When Sc on the Mo site (Sc_Mo) in 3R-molybdenum(IV) sulfide is calculated with HSE06, the nearest-neighbour Sc–S distance, charge state -1 is 2.49 angstrom, the magnitude of the Sc displacement from its lattice site for defect charge -1 is 0.01 angstrom, the nearest-neighbour Sc–S distance, charge state -2 is 2.48 angstrom, the magnitude of the Sc displacement from its lattice site for defect charge -2 is 0.01 angstrom, the nearest-neighbour Sc–S distance, charge state -3 is 2.48 angstrom and the magnitude of the Sc displacement from its lattice site for defect charge -3 is 0.01 angstrom.

We ran TASK on B substituting for Si near the interface of HfO2/SiO2 on Si0.75Ge0.25(001) pseudomorphically strained to Si (0.0 Å beneath interface 1 in Si0.75Ge0.25, upper (001) Si0.75Ge0.25–SiO2 interface) (remark: one site in one model; the same calculation in HSE06 missed its lab check) and found that its (0/-1) charge transition level above the VBM of Si0.75Ge0.25 is 0.20 eV.

We ran HSE06 on Os on the Al site (Os_Al) in aluminum nitride (total magnetic moment 3 μB for q = -2 and 2 μB for q = -3) (remark: such barriers missed their lab check, and real ones can be far lower) and found that its classical electron-capture energy barrier from the crossing of the configuration-coordinate curves, initial charge -2 is 0.10 eV and its Marcus barrier height for electron trapping at the defect with charge -2 is 0.09 eV.

We ran rev-vdW-DF2//r2SCAN+rVV10 on the etch step (*O)Si(OH)3 + H2O(g) → *OH + Si(OH)4(g) (H2O breaking the last Si-O back bond; once the site has reacted with 2 H2O) on α-cristobalite SiO2(101) with 4.9 × 10¹⁴ NH2 cm⁻² (in-plane cell area of 1.63 nm²) (remark: not checked against measurements; the surface is metastable, as it has a lower form) and found that its energy change on adsorption of the intact reactant (negative if bound) is -0.65 eV, its reaction energy from separated reactants to separated products is 0.62 eV, its energy of the adsorbed products relative to the separated reactants is -0.65 eV and its energy required to desorb the volatile reaction product is 1.27 eV.

When H diffusion along the Rh(111)/β-Si3N4(0001) coincidence interface (lattices matched 25:3 by surface cells, in-plane rotation 30°, Si3N4 lattice strained to fit by 2% and 2%) is calculated with PBEsol (remark: the same calculation in r2SCAN missed its lab check; an idealized interface), the sum of migration energy along [-101] and any defect formation energy is 0.67 eV, the sum of migration energy along [1-21] and any defect formation energy is 0.67 eV, the change in diffusion activation energy from bulk to boundary (direction of lowest activation energy) is 0.18 eV and the Qgb,min − Q_bulk + E_seg is -0.43 eV.

We ran r2SCAN+rVV10 on rev-vdW-DF2 geometries on an ordered monolayer of the carboxylic acid C7H6O2 (R-COOH → RCOO* + H*, R = phenyl, H* on a surface anion) on clean monoclinic ZrO2(001) (surface density 3.73 molecules per nm², 1 in each cell) (remark: not checked against measurements; the surface may rebuild to a lower form; includes a rearrangement of the surface) and found that its monolayer formation energy per molecule from the uncoated substrate and the vapor (negative values favorable) is -2.86 eV.

When the etch step (*Si)2(*SiH)SiCl + Cl2(g) → (*Si)(*SiH)SiCl2 + *SiCl (Cl2 breaking the Si-Si back bond) on H-terminated Si(100)-(2×1), one H per dimer atom (cell area 1.18 nm²) is calculated with RPBE//r2SCAN+rVV10 (remark: not checked against measurements), the energy of the product relative to the separated reactants is -0.83 eV.

We ran PBEsol on HSE06 geometries on a Si-on-N antisite defect next to Mg on the Si site (Si_N–Mg_Si) in beta-silicon nitride (P63/m, No. 176) (charge 0, spin 1/2, on the N site with 3 Si at a mean 1.73 Å, about Cs symmetry, nucleus: Si with 3 N at 1.87 to 1.99 Å, part of the defect, 4.6 Å from the atom with the most spin) and found that its atomic spin population (Voronoi partitioning) is 0.001 electrons.

When the reaction HCl(g) → Cl(surface) + 1/2 H2(g) on germanium (100) surface, initially bare with p(2×2) buckled dimers, with 9.4 × 10¹⁴ Cl atoms/cm² adsorbed (cell area 1.28 nm²) is calculated with rev-vdW-DF2//r2SCAN+rVV10 (remark: r2SCAN+rVV10 missed its lab check on metals; a rebuilt layer, which a real surface needn't reach), the cumulative average reaction energy up to this coverage, starting from zero is -0.83 eV.

When La on the Hf site next to Al on the Hf site (La_Hf–Al_Hf) in baddeleyite-type hafnium dioxide (charge -2, atom: Al with 6 O at 1.83 to 2.15 Å, part of the defect) is calculated with r2SCAN, the ground-state q_Bader(Al) is 2.52 e.

We ran HSE06 on an O vacancy with 2 added H near the interface of Al2O3 on As-terminated In0.5Ga0.5As(001) (a-Al2O3 region, 1.0 Å from interface 1 (top face of As-terminated In0.5Ga0.5As(001) facing Al2O3)) (remark: one site in one model; one charge is only metastable; the glass itself may hold the carrier; includes a wider rearrangement of the stack; this method missed its lab check) and found that its (0/-1) charge transition level above the VBM of In0.5Ga0.5As is 1.31 eV and its (0/-2) charge transition level above the VBM of In0.5Ga0.5As is 0.78 eV.

When Au on the Ga site (Au_Ga) in beta-gallia (C2/m, No. 12) (Ga site with 6 O ligands, mean bond length 2.00 Å, net spin moment 0 μB when the charge is +2 and 1 μB when it is +1) is calculated with HISS (remark: such values missed their lab check), the vertical transition energy for radiative electron capture, initial charge state +2 is 2.08 eV and the vertical optical transition energy for electron ionization at q = +1 is 4.97 eV.

We ran optB88-vdW//rev-vdW-DF2 on Al(CH2CHCH2)(C2H5)2/NiAl(100) (Al-terminated) (remark: the same calculation in rev-vdW-DF2 missed its lab check on binding energies; some starts fell apart, so it may be short-lived) and found that its ΔG_ads (harmonic approximation, 200 °C, 10 Pa) is -1.40 eV, its ΔG_ads (harmonic approximation, 300 °C, 10 Pa) is -1.08 eV and its ΔG_ads (harmonic approximation, 400 °C, 10 Pa) is -0.76 eV.

We ran RPBE on rescaled r2SCAN geometries on F trapped at a vacancy of Nb in Nb2N (P-31m) (remark: not checked against measurements) and found that its log₁₀ cv for 50% F trapping at 100 °C (cv in vacancies per host atom) is -33.8, its log₁₀ cv for 50% F trapping at 400 °C (cv in vacancies per host atom) is -18.9 and its log₁₀ cv for 50% F trapping at 800 °C (cv in vacancies per host atom) is -12.0.

When a surface Rh atom (bonded to 9 Rh, and to N of the adsorbate; 0.1 Å above the adsorbate-free surface's top heavy atom; one of 2 alike) beside the adsorbed product of the step SiMe3* → SiMe2* + Me* (earlier: SiMe3(NMe2) dissociates at its bond to NMe2) on pristine rhodium (111) substrate (θ = 1.01 nm⁻²) is calculated with r2SCAN ΔSCF on r2SCAN+rVV10 geometries (remark: its lab check passed, but had no case like this; the product may have lower forms), the BE(Rh 3d5/2) relative to the Fermi edge with single-line experimental calibration is 307.14 eV, the rhodium 3d5/2 core-electron binding energy shift (ΔCEBE) from the same level in the substrate is -0.08 eV, the initial-state Rh 3d5/2 chemical shift referenced to the substrate signal is -0.26 eV and the final-state contribution to the Rh 3d5/2 core-level shift relative to the substrate peak is 0.18 eV.

We ran HSE06 on Si-site P complexed with H in the vicinity of the interface between SiO2 and basal-plane 4H-SiC (d = 3.2 Å into 4H-SiC, interface 1: SiO2/Si-face 4H-SiC(0001)) (remark: one site in one model; not checked against measurements) and found that its reaction energy ΔE for passivation with H2 molecules as the atom reservoir (ΔE < 0 if exothermic, EF at midgap in 4H-SiC) is 2.00 eV.